First-principles data

orthorhombic Mg6ZnGa (space group Amm2); r2SCAN; real part of the dielectric function at 633 nm: -35; imaginary part of the dielectric constant at a wavelength of 633 nm: 19
tetragonal SrPt2ZnIn (space group I-4m2); r2SCAN; real part of the dielectric function at 633 nm: -2.5; imaginary part of the dielectric constant at a wavelength of 633 nm: 11
Y2NiSb (space group Amm2); r2SCAN; real part of the dielectric function at 633 nm: 3.8; imaginary part of the dielectric constant at a wavelength of 633 nm: 17
rhombohedral Ba2PdPtCu6 (space group R-3m); r2SCAN; real part of the dielectric function at 633 nm: -8.2; imaginary part of the dielectric constant at a wavelength of 633 nm: 20
cubic TaO (space group Pm-3m); r2SCAN; real part of the dielectric function at 633 nm: 2.4; imaginary part of the dielectric constant at a wavelength of 633 nm: 19
YMgIn2 (space group P4/mmm); r2SCAN; real part of the dielectric function at 633 nm: -7.9; imaginary part of the dielectric constant at a wavelength of 633 nm: 36
orthorhombic Y3ZrN4 (space group Cmmm); r2SCAN; real part of the dielectric function at 633 nm: 1.6; imaginary part of the dielectric constant at a wavelength of 633 nm: 0.48
tetragonal TaNbMo (space group I4mm); r2SCAN; real part of the dielectric function at 633 nm: -1.3; imaginary part of the dielectric constant at a wavelength of 633 nm: 24
orthorhombic NiRu5Al6 (space group Immm); r2SCAN; real part of the dielectric function at 633 nm: 0.59; imaginary part of the dielectric constant at a wavelength of 633 nm: 9.1
orthorhombic LaZn (space group Pmma); r2SCAN; real part of the dielectric function at 633 nm: -6.9; imaginary part of the dielectric constant at a wavelength of 633 nm: 21
tetragonal Ir4PtAl5 (space group P4/mmm); r2SCAN; real part of the dielectric function at 633 nm: -3.5; imaginary part of the dielectric constant at a wavelength of 633 nm: 11
Hf2TlC MAX phase; r2SCAN; real part of the dielectric function at 633 nm: 5.1; imaginary part of the dielectric constant at a wavelength of 633 nm: 19
tetragonal CeOs2Si2 (space group I4/mmm); r2SCAN; real part of the dielectric function at 633 nm: 2.0; imaginary part of the dielectric constant at a wavelength of 633 nm: 15
La3Cu4Ge4 (space group Immm); r2SCAN; real part of the dielectric function at 633 nm: 4.2; imaginary part of the dielectric constant at a wavelength of 633 nm: 14
orthorhombic Sc6Pt2In (space group Immm); r2SCAN; real part of the dielectric function at 633 nm: -3.5; imaginary part of the dielectric constant at a wavelength of 633 nm: 17
tetragonal Y4RhZn3 (space group P4/mmm); r2SCAN; real part of the dielectric function at 633 nm: -3.0; imaginary part of the dielectric constant at a wavelength of 633 nm: 14
monoclinic YMgRhSi2 (space group C2/m); r2SCAN; real part of the dielectric function at 633 nm: 5.5; imaginary part of the dielectric constant at a wavelength of 633 nm: 18
Ca2AuN (space group Cmcm); r2SCAN; real part of the dielectric function at 633 nm: 6.5; imaginary part of the dielectric constant at a wavelength of 633 nm: 19
cubic Ho4RhIn (space group F-43m); r2SCAN; real part of the dielectric function at 633 nm: 2.3; imaginary part of the dielectric constant at a wavelength of 633 nm: 14
ZrRuAl5 (space group P4/mmm); r2SCAN; real part of the dielectric function at 633 nm: 0.81; imaginary part of the dielectric constant at a wavelength of 633 nm: 21
NbPd2Pt3 (space group P21/m); r2SCAN; real part of the dielectric function at 633 nm: 0.42; imaginary part of the dielectric constant at a wavelength of 633 nm: 40
tetragonal Sr2MgAu4In3 (space group P-4m2); r2SCAN; real part of the dielectric function at 633 nm: -13; imaginary part of the dielectric constant at a wavelength of 633 nm: 14
Y2InGe (space group P21/m); r2SCAN; real part of the dielectric function at 633 nm: 5.7; imaginary part of the dielectric constant at a wavelength of 633 nm: 12
TaVCrRu (space group F-43m); r2SCAN; real part of the dielectric function at 633 nm: -3.4; imaginary part of the dielectric constant at a wavelength of 633 nm: 35
orthorhombic Cu6Zn5Si (space group Cmmm); r2SCAN; real part of the dielectric function at 633 nm: -6.7; imaginary part of the dielectric constant at a wavelength of 633 nm: 13
Zr3Ti3GeSi2 (space group P-62m); r2SCAN; real part of the dielectric function at 633 nm: -5.5; imaginary part of the dielectric constant at a wavelength of 633 nm: 18
tetragonal HoMn12 (space group I-4m2); r2SCAN; real part of the dielectric function at 633 nm: 2.2; imaginary part of the dielectric constant at a wavelength of 633 nm: 17
tetragonal HfAg2Zn3 (space group P4/mmm); r2SCAN; real part of the dielectric function at 633 nm: -15; imaginary part of the dielectric constant at a wavelength of 633 nm: 11
hexagonal ordered Sc1.5In0.5N (space group P63/mmc); r2SCAN; real part of the dielectric function at 633 nm: -0.88; imaginary part of the dielectric constant at a wavelength of 633 nm: 15
monoclinic Ag3Au4Al2 (space group C2/m); r2SCAN; real part of the dielectric function at 633 nm: -18; imaginary part of the dielectric constant at a wavelength of 633 nm: 13
orthorhombic Dy2ReB6 (space group Pbam); r2SCAN; real part of the dielectric function at 633 nm: 10; imaginary part of the dielectric constant at a wavelength of 633 nm: 12
tetragonal Cu15Al4Sn (space group P4/mmm); r2SCAN; real part of the dielectric function at 633 nm: -10; imaginary part of the dielectric constant at a wavelength of 633 nm: 7.6